DFT results

formula  symmetry  system  functional  remark  net magnetization [μ_B/atom]
antiperovskite tetracobalt nitride  -  -  DFT-LDA  -  1.2
Co$_3$PtN  Pm$\bar{3}$m, #221  -  M06-SX  -  1.2
ScCo$_4$Zn  F$\bar{4}$3m, #216  uniaxial strain ∥ [111]: +3%  r2SCAN meta-GGA  -  1.0
BaCoCu$_2$O$_4$  P4/mmm, #123  -  HSE06 hybrid DFT  doubtful: the cells may be in different spin or electronic states, so their differences needn't come from the stated change  0.4
Ta$_5$Fe  P4/mmm, #123  (100) biaxial strain, ε = -1.2%  DFT (PBEsol)  -  0.1
Mg3Y2Mn  P4/mmm  -  DFT (PBEsol)  -  0.5
VSCl  C2/m, #12  -  rVV10+SOC  -  0.2
Ba$_2$RuZnO$_6$  Fm$\bar{3}$m, #225  uniaxial strain ∥ [111]: -1%  DFT (PBEsol)  not the ground state  0.2
MnCu$_2$SiS$_4$  Pmn2$_1$, #31  -  HSE06 hybrid DFT  -  0.6
HfCo5  Cmmm  -  HSE06 hybrid DFT  doubtful: the cell isn't fully relaxed  1.4
Hf2TiAl  Fm-3m  -  DFT-LDA  -  0.2
VAu  P4/nmm  -  DFT (PBEsol)  -  0.2